Compound & Symmetry & Case & Theory & Remark & Result \\
\hline
Si(100)-(2×1), with one H on each dimer atom, after replacing 6.8 H per nm² by Cl & - & 1.18 nm² cell & r2SCAN+rVV10 & - & mean Bader charge before the modification (surface Si bonded to 1 Cl of the added atoms) 0.68 e; mean Bader charge after the modification (surface Si bonded to 1 Cl of the added atoms) 0.74 e; mean length of the intact back bonds to Si before the modification (surface Si bonded to 1 Cl of the added atoms) 2.373 Å; mean length of the intact back bonds to Si after the modification (surface Si bonded to 1 Cl of the added atoms) 2.377 Å \\
N_O in a-InGaZnO$_{4}$ (cooling rate 3 K/ps) & - & at an O site originally bonded to Ga at 1.85 Å, Zn at 2.03 Å, Zn at 2.07 Å, Zn at 2.09 Å, Fermi level at the conduction band minimum, against ½N2 and ½O2 & DD-PBE0 & a learned potential made the glass; not checked against measurements, and a related check on crystals missed; a single hole may be bound too weakly; one site in one model; includes a lasting rearrangement of the glass & formation energy (charge 0) 4.68 eV \\
bare Ru(0001) & - & O atom (bonded to C, and to Ru of the surface; one of 2 alike) of intact adsorbed CO2, coverage 0.99 per nm² & PBEsol ΔSCF on r2SCAN+rVV10 geometries & - & core-level O 1s binding energy (from the Fermi level, calibrated to one measured line) 530.44 eV \\
F at the coincidence interface of Rh(111) with N-terminated WC-type TaN(0001) & - & substituting on the most open Rh site, one solute atom per 1.00 nm², matched at 16:13 surface cells, rotated by 13.9°, TaN strained by 1.5% and 1.5% & r2SCAN & not checked against measurements; an idealized interface, with no sites tried inside the TaN & segregation energy from a substitutional site in bulk Rh (negative if bound) -0.29 eV \\
OH-terminated amorphous SiO$_{2}$ (4.1 OH nm⁻²) & - & reaction [C5H13O2Si]* + Mo(PhEt)2 → [C5H13O2Si]Mo(PhEt)* + PhEt (Mo(PhEt)2 = bis(ethylbenzene)molybdenum) at a full inhibitor layer of trimethoxy(propyl)silane (bound by Si(nPr)(OMe)3 + H* → SiC5H13O2* + CH4O; 2.8 per nm²), 1.45 nm² cell & r2SCAN+rVV10 & not checked against measurements; from a constrained structure, not a true saddle; one patch of a glass that a learned potential made; the slab has a lower form & transition-state energy (relative to the separated reactants) 2.16 eV; activation barrier (from the adsorbed state) 2.88 eV \\
gaseous PH2(vinyl) & - & name: vinylphosphine & ωB97M-V//ωB97X-D3(BJ) & not checked against measurements & vertical ionization energy 9.77 eV; adiabatic ionization energy 8.70 eV \\
zinc-blende AlP & F-43m & Mo on Al's site, charge +1, 2 unpaired electrons & r2SCAN & - & displacement of Mo from the lattice site 0.01 Å \\
amorphous oxide with a metal composition of In:Ga:Zn = 1:3:2 & - & O atom (bonded to 2 In and 2 Ga at 1.91 to 2.18 Å), defect-free, quenched sample 5 & HSE06 on r2SCAN geometries & such values missed their lab check; a learned potential made the glass & quadrupole coupling C_Q of ¹⁷O -0.76 MHz \\
substitutional nitrogen impurity (N_O) in an amorphous oxide of Ga and Zn in the atomic ratio 1:2 & - & at an O site originally bonded to Zn at 1.96 Å, Zn at 1.97 Å, Zn at 1.99 Å, Zn at 2.00 Å, Fermi level at the conduction band minimum, against ½N2 and ½O2 & HSE06 (relaxed in HSE06) & a learned potential made the glass; not checked against measurements, and a related check on crystals missed; one site in one model & formation energy (charge +1) 6.76 eV; formation energy (charge 0) 4.75 eV; formation energy (charge -1) 3.74 eV \\
substrate-free ZrO$_{2}$ film 6 cation layers thick, cut parallel to the (100) plane of the monoclinic P21/c crystal & - & with 1 NH3 taken up on each face per 28 Å² cell & PBEsol on r2SCAN+rVV10 geometries & not checked against measurements; sensitive to the arrangement of H & magnitude of the difference between its faces' vacuum levels 0.00 eV \\
oxidative addition reaction RhCl(CO) + H$_{2}$O → RhH(OH)Cl(CO) in the gas phase & - & - & PW6B95-D3(BJ)//ωB97X-D3(BJ) & the same calculation in ωB97M-V missed its lab check on activation energies & activation enthalpy at 298 K (from separated reactants, triplet path) 152.0 kJ/mol \\
net deposition reaction Ni(PF$_{3}$)$_{4}$ (g) + 6 SiH$_{2}$I$_{2}$ (g) -> NiSi$_{2}$ (s) + 4 SiHI$_{3}$ (g) + 4 PF$_{3}$ (g) + 4 H$_{2}$ (g) & - & - & optB88-vdW//rev-vdW-DF2 & this method missed its lab check, putting depositions too far uphill & electronic reaction energy 0.71 eV; reaction free energy with each gas at 1 bar (200 °C) -2.60 eV; reaction free energy with each gas at 1 bar (300 °C) -3.21 eV; reaction free energy with each gas at 1 bar (400 °C) -3.82 eV \\
ZnO:Ga (P6₃mc) with [Ga] = 8.8×10²⁰ cm⁻³ (2.08% of Zn sites) & - & periodic array of neutral dopants, at the undoped r2SCAN lattice, no spin-orbit coupling & HSE06 on r2SCAN geometries & this method missed its lab check & optical effective mass along c (undoped host with as many electrons in rigid bands) 0.408 m_e; optical effective mass perpendicular to c (undoped host with as many electrons in rigid bands) 0.425 m_e \\
In-Ga-O in the amorphous phase (In:Ga at. ratio 3:1) & - & O atom (bonded to 3 In at 2.04 to 2.21 Å), defect-free, quenched sample 1 & r2SCAN with semicore states & such values missed their lab check; a learned potential made the glass & quadrupole coupling C_Q of ¹⁷O -1.81 MHz \\
AlF2I adsorbed on Al-terminated γ-TiAl(110) & - & - & RPBE//rev-vdW-DF2 & the same calculation in rev-vdW-DF2 missed its lab check on binding energies & harmonic free energy of adsorption at 10 Pa (200 °C) -0.22 eV; harmonic free energy of adsorption at 10 Pa (300 °C) 0.05 eV; harmonic free energy of adsorption at 10 Pa (400 °C) 0.32 eV \\
amorphous Al2O3 with 7.2 OH per nm² & - & reaction O-H* + Si(nPr)Cl3 → O-Si(nPr)Cl2* + HCl (Si(nPr)Cl3 = trichloro(propyl)silane), 1.11 nm² cell, gas at 10 Pa & transition-state theory on r2SCAN+rVV10 & this method missed its lab check on sticking probabilities; includes a surface proton's move; one patch of a glass that a learned potential made; other bonds change too; the slab has a lower form & log10 of the net rate per site in s⁻¹, ignoring competing reactions (150 °C) 4.3; log10 of the net rate per site in s⁻¹, ignoring competing reactions (250 °C) 4.1; log10 of the net rate per site in s⁻¹, ignoring competing reactions (350 °C) 3.5; log10 of the net rate per site in s⁻¹, ignoring competing reactions (450 °C) 2.8 \\
the reaction CHCHCHCHCHO* + O* → CHCHCHCCHO* + OH* on Cu(111) & - & - & RPBE//rev-vdW-DF2 & not checked against measurements & reaction energy (each species adsorbed separately) -0.20 eV \\
reaction CO* → C* + O* on Ni/Si-terminated NiSi(111) precovered with 13.0 Si per nm² & - & 1.16 nm² cell & rev-vdW-DF2 & this method missed its lab check on clean surfaces' barriers; the surface itself rearranges; the clean surface was searched harder than the layer & energy of the transition state less that on the clean surface, both relative to the gas 0.34 eV \\
CH3CH2CHC adsorbed on Co/Si-terminated CoSi2(110) & - & - & rev-vdW-DF2 & - & net Bader charge on the adsorbate -1.24 e; work function change on adsorption (one adsorbate per 1.21 nm²) -0.47 eV; highest harmonic wavenumber of the adsorbate 3014 cm-1 \\
cubic Mo & Im-3m, no. 229 & sulfur interstitial at an edge dislocation with Burgers vector b = 1/2⟨111⟩, Burgers vector 1/2⟨111⟩, line along ⟨112⟩, glide plane (110), one defect per 7.7 Å of line & r2SCAN on PBEsol geometries & this method missed its lab check in other metals & binding energy to the dislocation (positive if they attract) 4.72 eV \\
cubic HfN & Fm-3m, no. 225 & O interstitial (O$_{\mathrm{i}}$), under 1 bar each of H2O and H2, if no compound forms & r2SCAN & not checked against measurements & log10 of the solubility in O atoms per host atom (100 °C) -23.0; log10 of the solubility in O atoms per host atom (400 °C) -13.9; log10 of the solubility in O atoms per host atom (800 °C) -9.5 \\
elementary step MoO(NH)Cl$_{2}$* → Mo(NH)Cl$_{2}$* + O* on β-Mo$_{2}$N(001) (Mo/N termination) & - & - & harmonic transition-state theory on optB88-vdW//rev-vdW-DF2 & the same calculation in rev-vdW-DF2 missed its lab check on barriers; the program warned about an electronic state & log10 of the forward rate constant in s⁻¹ (200 °C) -4.2; log10 of the forward rate constant in s⁻¹ (300 °C) -1.1; log10 of the forward rate constant in s⁻¹ (400 °C) 1.2; log10 of the backward rate constant in s⁻¹ (300 °C, per site at unit coverages) 6.3 \\
cubic AlSb & F-43m, no. 216 & V_Al, charge -3, no free-carrier scattering, 1e20 defects/cm³ & HSE06 (partly with r2SCAN force constants) + T-matrix and Boltzmann transport & the same calculation in r2SCAN missed its lab check on dopants that give free carriers; the defect's scattering is probably a little low; the change in the bonds probably reaches beyond the atoms calculated; from a small supercell, whose images affect the defect strongly; a lower structure may have been missed; this charge state may not be the stable one & lattice thermal conductivity at 200 K 24.5 W/(m K); lattice thermal conductivity at 400 K 15.5 W/(m K); lattice thermal conductivity at 600 K 11.8 W/(m K) \\
Zn atom inserted into amorphous SiO$_{2}$ & - & charge 0, mean over cells' lowest sites & HSE06 on r2SCAN geometries & not checked against measurements; a learned potential made the glass & solution energy (against a free Zn atom) 0.09 eV \\
unsupported 8-cation-layer (101) slab cleaved from ferroelectric o-HfO$_{2}$ (Pca21) & - & polar axis c, at -1.5% biaxial strain, with 1 × (OH⁻ added on the positive face and H⁺ added on the negative face) per 35 Å² cell & r2SCAN+rVV10 & not checked against measurements; rough, as the bare film leaves this phase & energy change from the bare film (per pair of charges put on the faces, taking up H2O, negative if favorable) -3.597 eV \\
β-Si$_{3}$N$_{4}$ & - & B–C defect pair (B$_{\mathrm{Si}}$–C$_{\mathrm{Si}}$), charge 0, spin 1/2, about C1 symmetry, nucleus: B with 4 N at 1.56 to 1.80 Å, part of the defect, 4.08 Å from the atom with the most spin & HSE06 & in a test radical the isotropic part was over 25% off the all-electron value & principal ¹¹B hyperfine value (smallest in size) -0.32 MHz; principal ¹¹B hyperfine value (middle in size) -0.35 MHz; principal ¹¹B hyperfine value (largest in size) 0.58 MHz; core-polarization part of the isotropic ¹¹B hyperfine coupling -0.01 MHz \\
SiF$_{2}$(a) → SiF(a) + F(a) on Ti$_{5}$Si$_{3}$(0001)-Si/Ti & - & - & harmonic transition-state theory on r2SCAN+rVV10//rev-vdW-DF2 & the same calculation in rev-vdW-DF2 missed its lab check on barriers; run without spin, with rev-vdW-DF2's change with spin added; the program warned about an electronic state; the barrier may be too low, as DFT didn't follow the whole path & log10 of the forward rate constant in s⁻¹ (200 °C) 6.8; log10 of the forward rate constant in s⁻¹ (300 °C) 8.1; log10 of the forward rate constant in s⁻¹ (400 °C) 8.9; log10 of the backward rate constant in s⁻¹ (300 °C, per site at unit coverages) 1.6; log10 of the reaction probability per collision from the gas (300 °C) 0.0 \\
Sr-doped 180° (100) domain wall (Sr on the Hf site) in the polar orthorhombic Pca2_1 phase of HfO$_{2}$ & - & with the tetragonal pattern reversed and the polar layers in register, charge -2, defect at (0, 0, 0) of the non-polar parent's cell, one defect per 51 Å² of wall, wall moving with oxygen crossing the cation plane & HSE06 on r2SCAN+rVV10 geometries & not checked against measurements & barrier for the same area of wall without the defect 0.097 eV \\
HCl adsorbed on the Al/Rh termination of RhAl(110) & - & - & r2SCAN+rVV10//rev-vdW-DF2 & the same calculation in rev-vdW-DF2 missed its lab check; some starts fell apart, so it may be short-lived & adsorption energy (negative if bound) -0.26 eV \\
aqueous conversion of [NiF2(H2O)4]⁺ (octahedral, doublet) to [NiF2(H2O)4]⁺ (octahedral, quartet) & - & - & LC-ωPBE-D3(BJ)/SMD//B3LYP-D4 with no outer waters & not checked against measurements & standard Gibbs energy change at 25 °C 40.0 kJ/mol \\
formation of Al* and Cl* from AlCl* on an Al$_{3}$Ta(110) slab with Al termination & - & - & optB88-vdW//rev-vdW-DF2 & the same calculation in rev-vdW-DF2 missed its lab check; the saddle is mainly another motion than the bond's breaking & activation barrier from the adsorbed reactant 0.16 eV; energy of the transition state relative to the gas-phase reactant -1.25 eV \\
cubic GaAs & F-43m, no. 216 & sodium interstitial at a coherent twin boundary (CTB) lying on (111), a rotation twin, charge +1 & r2SCAN (VASP) & not checked against measurements; uncertain by about 0.005 eV from the potential step across the fault & segregation energy (on the lowest site in the fault, negative if bound, from the side of the polar fault on which the guest's energy is lower) -0.434 eV \\